First-principles data

Calculations on Nb on Ti's site in Zn2TiO4 (P4322) with DD-RSH-CAM (remark: further charges may be stable) yield a (0/1+) level relative to the valence band maximum of 4.44 eV and a (0/1+) level's depth below the conduction band minimum of 1.19 eV.
With r2SCAN+rVV10, we obtain for a (001)-oriented C7H7NO5U surface (#2) (top layer 2 H, then H) a perpendicular relaxation of the outermost hydrogen atoms away from the slab's central plane of -0.04 angstrom.